DFT results

## molybdenum tetraboride (Immm)
r²SCAN results
volume: 8 Å³ per atom

## CuPtF4 (P-1)
r²SCAN+U results
bulk modulus: 55 GPa

## delafossite copper indium oxide (R-3m)
r²SCAN results
lattice thermal conductivity in its best direction at 300 K by the Boltzmann equation in r2SCAN: 37.50 W/(m K)
rise in the lattice thermal conductivity in r2SCAN at 300 K with one isotope of each element: 2.5 %

## Li2ZnGa (F-43m)
r²SCAN results
magnetic moment: 0.0 μB per atom